According to revPBE0, Ge (P43212) (+1.5% biaxial strain in the (100) plane) has a calculated direct band gap of 1.490 eV and a median energy of optical excitations of 3.462 eV.